* MgPt2Se6 (#12), treated as non-magnetic: r2SCAN formation energy per atom -0.52 eV/atom
* SrTa2Ir2 (#139): r2SCAN formation energy per atom -0.55 eV/atom
* K3GaF6 (#225): r²SCAN+rVV10 formation energy per atom -3.07 eV/atom
* ScInTe3 (R3c): r²SCAN+rVV10 formation energy per atom -0.85 eV/atom
* Sr2Ge3O8 (#12): r²SCANh formation energy per atom -2.32 eV/atom
* Zr5O2 (C2/c): r2SCAN formation energy per atom -1.72 eV/atom
* AgCu2SbS4 (#121): r2SCAN formation energy per atom -0.26 eV/atom
* orthorhombic Cr2Mo3O12: r²SCAN+U formation energy per atom -2.06 eV/atom
* Ta4FeGa (#123): r2SCAN formation energy per atom -0.03 eV/atom
* BaSr2O3 (#164): PBE0 formation energy per atom -2.71 eV/atom
* BaPd2Ga (Pmmn): r2SCAN formation energy per atom -0.73 eV/atom
* Y5Ge2O12 (C2/m): r2SCAN formation energy per atom -3.15 eV/atom
* Pb2As3O6Br (P21/m): r²SCAN+rVV10 formation energy per atom -1.35 eV/atom
* LaBiSb (#129): r²SCAN+rVV10 formation energy per atom -0.90 eV/atom
* mullite-type Bi2Ga4O9: r2SCAN formation energy per atom -1.82 eV/atom
* ScIn3S6 (#141): HSE06 formation energy per atom -1.03 eV/atom
* Sr2La2O5 (#63): HSE06 formation energy per atom -3.13 eV/atom
* AlZr4Se8 (#216): r2SCAN formation energy per atom -1.45 eV/atom
* Sc3VO6 (Ia-3): r²SCAN+U formation energy per atom -3.58 eV/atom
* Ba3Al2Ge3 (#63): r2SCAN formation energy per atom -0.59 eV/atom
* BaMg5Pd2 (Immm): r²SCAN+rVV10 formation energy per atom -0.39 eV/atom
* Li2CoO2F (P-3m1): r²SCAN+U formation energy per atom -2.19 eV/atom
* MgGaAlSe4 (#82): r²SCAN+rVV10 formation energy per atom -1.04 eV/atom
* Nb3Mo (#225): r2SCAN formation energy per atom -0.06 eV/atom
* Sr12Al14O33 (I-4): r²SCAN+rVV10 formation energy per atom -3.29 eV/atom
* 9R-BaGeO3: r2SCAN formation energy per atom -2.41 eV/atom
* ScSi (#62): r2SCAN formation energy per atom -0.86 eV/atom
* BaCaTi2O6 (#123): r²SCANh formation energy per atom -3.42 eV/atom
* Zn3BeTe4 (#121): r²SCAN+rVV10 formation energy per atom -0.51 eV/atom
* RbSeO2F (#62): r2SCAN formation energy per atom -1.65 eV/atom
* Tb4O4S3 (#38): r²SCANh formation energy per atom -3.21 eV/atom
* MgCu2-type BaRh2: r2SCAN formation energy per atom -0.15 eV/atom